Computed values

formula	system	theory	remark	result
OH-terminated m-HfO$_2$(001) (7.6 bridging OH nm⁻²)	surface O atom (bonded to 2 Hf, and to Si of the adsorbate; 0.7 Å below the adsorbate-free surface's top heavy atom; one of 2 alike) beside the adsorbed product of the step O-H* + Si2Cl6 → O-Si(SiCl3)Cl2* + HCl (SiCl3 = trichlorosilyl), surface coverage 0.95 nm⁻²	r²SCAN ΔSCF on r²SCAN+rVV10 geometries	its lab check passed, but had no case like this; the product may have lower forms	O 1s BE (vs. E$_{vac}$ of the adsorbate-free surface, one-point calibration to experiment) 535.54 eV; binding energy offset of the oxygen 1s photoemission peak from the substrate's own peak 0.24 eV; O 1s BE shift from the substrate line (initial-state part only) -0.17 eV; final-state contribution to the O 1s core-level shift relative to the substrate peak 0.41 eV
bare amorphous Al2O3	surface O atom (bonded to 2 Al, and to Ga of the adsorbate; level with the adsorbate-free surface's top heavy atom) beside intact adsorbed GaMe3, coverage 0.90 per nm²	HSE06 ΔSCF on r²SCAN+rVV10 geometries	its lab check passed, but had no case like this; one small patch, and a learned potential made the glass; partly dissociated, with a bond stretched by over 18%; at best metastable, as a reacted form is lower	O 1s BE (vs. E$_{vac}$ of the adsorbate-free surface, one-point calibration to experiment) 536.44 eV; binding energy offset of the oxygen 1s photoemission peak from the substrate's own peak -0.39 eV
clean Mo(110) surface	O atom (in C11H10Co2O5; bonded to C) of the adsorbed product of the step CCTBA → CO* + C11H10Co2O5* (CCTBA dissociates at its Co-C bond), surface coverage 0.89 nm⁻²	r²SCAN ΔSCF on r²SCAN+rVV10 geometries	its lab check passed, but had no case like this; the product may have lower forms; a charge-transfer final state, so the main line may lie higher	binding energy of the O 1s photoemission line (zero at the Fermi level, calibrated using one measured line) 532.73 eV
OH-terminated m-ZrO$_2$(001) (7.5 bridging OH nm⁻²)	surface O atom (bonded to 2 Zr; accepting an H bond from N; 0.8 Å below the adsorbate-free surface's top heavy atom) beside reacted Hf(NMe2)4 (turned into C8H26HfN4 (with H2 from the slab, on O)), surface coverage 0.93 nm⁻²	HSE06 ΔSCF on r²SCAN+rVV10 geometries	its lab check passed, but had no case like this; other products may be lower	O 1s BE (vs. E$_{vac}$ of the adsorbate-free surface, one-point calibration to experiment) 534.18 eV; binding energy offset of the oxygen 1s photoemission peak from the substrate's own peak -0.86 eV
hydroxylated α-cristobalite SiO$_2$(101) (single silanols, 4.9 OH/nm²)	surface O atom (bonded to Si, and to W of the adsorbate; 0.3 Å below the adsorbate-free surface's top heavy atom) beside the adsorbed product of the step O-WCl4* + NH3 → O-WCl3(NH2)* + HCl (earlier: WCl5 binds at O-H and loses Cl as HCl), surface coverage 0.61 nm⁻²	HSE06 ΔSCF on r²SCAN+rVV10 geometries	its lab check passed, but had no case like this; the product may have lower forms	O 1s BE (vs. E$_{vac}$ of the adsorbate-free surface, one-point calibration to experiment) 537.31 eV; binding energy offset of the oxygen 1s photoemission peak from the substrate's own peak -0.64 eV
hydroxylated anatase TiO2(001), with 4.7 terminal OH per nm²	O atom (in C6H15O3Ti; bonded to C and Ti; one of 2 alike) of the adsorbed product of the step O-H* + Ti(OEt)4 → O-Ti(OEt)3* + EtOH, coverage 0.78 per nm²	r²SCAN ΔSCF on r²SCAN+rVV10 geometries	its lab check passed, but had no case like this; the real surface's full reconstruction is left out; the product may have lower forms	O 1s BE (vs. E$_{vac}$ of the adsorbate-free surface, one-point calibration to experiment) 536.77 eV; binding energy offset of the oxygen 1s photoemission peak from the substrate's own peak 1.12 eV; O 1s BE shift from the substrate line (initial-state part only) 0.12 eV; final-state contribution to the O 1s core-level shift relative to the substrate peak 1.00 eV
bare In$_{0.5}$Ga$_{0.5}$As(110) surface	O atom (bonded to O, and to As of the surface) of intact adsorbed O2, surface coverage 0.69 nm⁻²	PBEsol ΔSCF on r²SCAN+rVV10 geometries	its lab check passed, but had no case like this; the alloy is an ordered stand-in; a bond of the surface opens; less sure, as electrons probably drifted into a level that the hole pulls down	O 1s BE (vs. E$_{vac}$ of the adsorbate-free surface, one-point calibration to experiment) 536.54 eV
hydroxylated β-Ga$_2$O$_3$(010) (5.8 terminal OH/nm², 5.8 bridging OH/nm²)	surface O atom (bonded to H and Ga, and to Ti of the adsorbate; accepting an H bond from O, donating an H bond to O; 0.6 Å below the adsorbate-free surface's top heavy atom) beside the adsorbed product of the step O-H* + Ti(NMe2)4 → O-Ti(NMe2)3* + HNMe2, surface coverage 0.73 nm⁻²	HSE06 ΔSCF on r²SCAN+rVV10 geometries	its lab check passed, but had no case like this; the product may have lower forms	O 1s BE (vs. E$_{vac}$ of the adsorbate-free surface, one-point calibration to experiment) 536.42 eV; binding energy offset of the oxygen 1s photoemission peak from the substrate's own peak 0.66 eV
clean Cu(111) surface	O atom (bonded to C and Ge, and to Cu of the surface; O-C 1.43 Å, O-Ge 1.87 Å, O-surface Cu 2.04 Å) of intact adsorbed Ge(OMe)4, surface coverage 1.14 nm⁻²	r²SCAN ΔSCF on r²SCAN+rVV10 geometries	its lab check passed, but had no case like this; at best metastable, as a reacted form is lower	binding energy of the O 1s photoemission line (zero at the Fermi level, calibrated using one measured line) 531.11 eV
hydroxylated w-ZnO(0001) with a bridging OH coverage of 5.6 nm⁻²	O atom (bonded to C, and to Zn of the surface; accepting an H bond from O; one of 2 alike) of intact adsorbed CO2, surface coverage 0.92 nm⁻²	r²SCAN ΔSCF on r²SCAN+rVV10 geometries	the slab has an unscreened polarization field; the slab's own field lowers the top's lines by roughly 0.2 eV against the substrate's; a bond of the surface opens	O 1s BE (vs. E$_{vac}$ of the adsorbate-free surface, one-point calibration to experiment) 534.40 eV; binding energy offset of the oxygen 1s photoemission peak from the substrate's own peak 1.13 eV; O 1s BE shift from the substrate line (initial-state part only) -0.15 eV
clean Pd(111) surface	O atom (in CO; bonded to C) of reacted W(CO)6 (split into C5O5W (on Pd) and CO (on Pd)), surface coverage 0.95 nm⁻²	PBEsol ΔSCF on r²SCAN+rVV10 geometries	its lab check passed, but had no case like this; other products may be lower	binding energy of the O 1s photoemission line (zero at the Fermi level, calibrated using one measured line) 530.76 eV
clean Pt(111) surface	O atom (bonded to H, and to 2 Pt of the surface) of intact adsorbed OH, surface coverage 0.94 nm⁻²	PBEsol ΔSCF on r²SCAN+rVV10 geometries	-	binding energy of the O 1s photoemission line (zero at the Fermi level, calibrated using one measured line) 530.59 eV
hydroxylated bixbyite In2O3(111), with 3.4 bridging OH per nm²	surface O atom (bonded to H and In, and to Ga of the adsorbate; 0.8 Å above the adsorbate-free surface's top heavy atom) beside the adsorbed product of the step O-H* + GaEt3 → O-GaEt2* + C2H6, coverage 0.56 per nm²	r²SCAN ΔSCF on r²SCAN+rVV10 geometries	its lab check passed, but had no case like this; the product may have lower forms	O 1s BE (vs. E$_{vac}$ of the adsorbate-free surface, one-point calibration to experiment) 535.79 eV; binding energy offset of the oxygen 1s photoemission peak from the substrate's own peak 1.92 eV; O 1s BE shift from the substrate line (initial-state part only) 0.59 eV; final-state contribution to the O 1s core-level shift relative to the substrate peak 1.33 eV
(0001)-oriented hexagonal La$_2$O$_3$ with a hydroxylated surface carrying 10.0 OH sites per nm²	surface O atom (bonded to 2 H and 2 La; donating an H bond to F, donating an H bond to O; 0.2 Å above the adsorbate-free surface's top heavy atom) beside the adsorbed product of the step O-H* + WF6 → O-WF5* + HF, surface coverage 0.83 nm⁻²	PBEsol ΔSCF on r²SCAN+rVV10 geometries	its lab check passed, but had no case like this; one of several forms of this termination; the surface is metastable, as it has a lower form; the product may have lower forms; a little less sure, as it converged slowly	O 1s BE (vs. E$_{vac}$ of the adsorbate-free surface, one-point calibration to experiment) 536.07 eV
amorphous SiO2 between Ru(0001) electrodes with 1.1 more O per nm²	added O atom (bonded to 4 Ru at 1.91 to 1.93 Å; 3.5 Å into the electrode from the electrode's outer plane) at interstitial O (3.5 Å into the electrode from the electrode's outer plane) in a stack	PBEsol ΔSCF on r²SCAN geometries	atoms' shifts narrowly missed their lab check; one small model of the interface	O 1s CEBE (zero at E$_F$, scale calibrated to one measured line) 532.02 eV
zinc-blende ZnS(110) at one H$_2$S per top Zn, of which 1/3 have split into SH and H	O atom (in HO2; bonded to O, and to S of the surface) of reacted O3 (split into HO2 (with H from the slab, on S) and HOS (with SH from the slab, on Zn)), surface coverage 0.82 nm⁻²	PBEsol ΔSCF on r²SCAN+rVV10 geometries	its lab check passed, but had no case like this; the surface is metastable, as it has a lower form; other products may be lower; less sure, as electrons probably drifted into a level that the hole pulls down	O 1s BE (vs. E$_{vac}$ of the adsorbate-free surface, one-point calibration to experiment) 539.36 eV